{"formula": "PtPdSi", "sg": "#129", "case": "1:1 superlattice", "xc": "rMGGAC", "density of states N(E) averaged over approximately EF ± 0.4 eV [states/eV per atom]": 0.308}
{"formula": "BiAgPdBaSb", "sg": "#129", "case": "1:1 superlattice", "xc": "r2SCAN", "density of states N(E) averaged over approximately EF ± 0.4 eV [states/eV per atom]": 0.370}
{"formula": "PtNiNb₂", "sg": "#25", "case": "1:1 superlattice", "xc": "TM", "formation enthalpy [eV/atom]": -0.36}
{"formula": "SnNiSr", "sg": "#12", "xc": "r2SCAN", "density of states N(E) averaged over approximately EF ± 0.4 eV [states/eV per atom]": 0.515}